PBEsol+DMFT run on Ru4CoAu4 [No. 139] finished: maximum dynamically screened moment of a d shell in the paramagnetic state = 1.634 μB, largest instantaneous d-shell moment m_inst = 1.886 μB, quasiparticle mass enhancement factor m*/m_b = 2.268
HISS run on PtTiNb2S8 [No. 156], neutral Nb-site vacancy (site 1 of 2), supercell of 36 atoms finished: electronic density of states near the Fermi level (within about 0.4 eV) = 0.274 states/eV per atom
DFT-HSE06 run on LaPtSiGe [No. 38] finished: electronic density of states near the Fermi level (within about 0.4 eV) = 0.296 states/eV per atom, G_VRH = 61.56 GPa, aggregate Young's modulus Y (VRH) = 157.5 GPa, maximum phonon frequency at Γ (simulation cell) = 346.4 1/cm, formation energy referenced to the Cmcm phases of LaPtGe2 and LaPtSi2 = 9.339 meV atom⁻¹, Poisson's ratio (Hill) = 0.279
r²SCAN+SOC run on TiBi2 [No. 70], (100) surface plane, 8.6-Å-thick slab finished: work function = 4.2 eV
DFT-r2SCAN run on ordered YHf0.5Zr0.5N2 [No. 10], neutral Hf-on-Zr antisite defect, supercell of 64 atoms finished: average nearest-neighbor outward relaxation at the defect site = -0.031 angstrom, maximum change in position of a host atom = 0.031 angstrom
DFT-HSE06 run on β-Nb2C finished: calculated VBM–CBM gap = 0.0 eV; vs experiment: NbC0.5 (alloy, orthorhombic): band gap 0 eV (a metal, no gap)
DFT (LDA) run on LiAg3Lu4Te8 [No. 164] (remark: doubtful: it includes the strain energy of another functional's geometry) finished: formation energy per atom = -0.9 eV atom⁻¹
DFT-r2SCAN run on SrGe2O5 [No. 2], Ge-site Al (site 1 of 3), site fraction 1/8 finished: net spin magnetic moment per cell = 1 μB, highest spin magnetic moment among all atomic sites = 0.292 μB
DFT-r2SCAN run on Mg4La4N4SO3 [No. 8] (remark: doubtful: the cell and its end members may not have kept one structure) finished: formation energy referenced to the Pmc21 phases of MgLaNO and MgLaNS = 75.64 meV atom⁻¹
PET-MAD-S 1.6 (machine-learned potential) run on Zr3In4 [No. 127] finished: formation energy per atom = -0.3 eV atom⁻¹
SevenNet-0 (machine-learned potential) run on IrBiSb [P21/c], (100) surface, 18.3 Å film finished: γ_surf = 0.5 J/m^2
DFT-PBEsol run on TaCo2 [Fd-3m], Pd substituting for Ta, 1 in 8 finished: cell parameter a = 6.629 angstrom, average bond length at the dopant site (16 nearest neighbors) = 2.768 angstrom, relative change in volume per atom = -0.673 %